Calculated properties

r2SCAN+U predicts that PtMn2O6 (space group Pnnm) has a ρ_calc of 7.58 g/cc and an energy above the convex hull of competing phases of 6 meV atom⁻¹.
r2SCAN+rVV10 gives B4O3N2 (space group P1) a ρ_calc of 2.37 g/cc, an energy above the convex hull of competing phases of 48 meV atom⁻¹ and an atomization energy per atom of 6.83 eV per atom.
DFT (r2SCAN) gives UMoO6 (space group P4/nmm) a ρ_calc of 3.63 g/cc, an energy above the convex hull of competing phases of 51 meV atom⁻¹ and an atomization energy per atom of 6.15 eV per atom.
DFT (r2SCAN) gives GeTa5N4 (space group P-6m2) a ρ_calc of 14.41 g/cc, an energy above the convex hull of competing phases of 140 meV atom⁻¹, an atomization energy per atom of 7.30 eV per atom and a Fermi-level density of states of 0.22 per eV per atom.
r2SCAN+U predicts that LaTiB2O6 (space group P-1) has a ρ_calc of 4.39 g/cc and an energy above the convex hull of competing phases of 16 meV atom⁻¹.
DFT (r2SCAN) predicts that AlPtSc (space group Pnma) has a ρ_calc of 8.46 g/cc, an energy above the convex hull of competing phases of -94 meV atom⁻¹, an atomization energy per atom of 5.67 eV per atom and a Fermi-level density of states of 0.44 per eV per atom.
DFT (r2SCAN) gives Ta16B15 (space group Cmm2) a ρ_calc of 14.15 g/cc, an energy above the convex hull of competing phases of 39 meV atom⁻¹, an atomization energy per atom of 7.92 eV per atom and a Fermi-level density of states of 0.21 per eV per atom.
DFT (r2SCAN) predicts that FePd3 (space group I4/mmm) has a ρ_calc of 10.82 g/cc, an energy above the convex hull of competing phases of 6 meV atom⁻¹, an atomization energy per atom of 4.39 eV per atom and a Fermi-level density of states of 0.46 per eV per atom.